With LDA, we obtain for IrPdIn in C2/m a density of states within about 0.2 eV of the Fermi level of 0.797 states/eV per atom.

Calculations on InAuSn in F-43m (on the lattice of InNiSn) with LDA (VWN) yield a density of states within about 0.2 eV of the Fermi level of 0.257 states/eV per atom and a mean Fermi velocity of 11.48 10⁵ m/s.

Calculations on Ti3TaN2 in Imm2 with revTPSS (remark: doubtful: the average over energy may be far from the value at the Fermi level itself, and can even change the other way) yield a density of states within about 0.2 eV of the Fermi level of 0.514 states/eV per atom.

With WC, we obtain for MgHg2SSe2 in P3m1 a density of states within about 0.2 eV of the Fermi level of 0.347 states/eV per atom.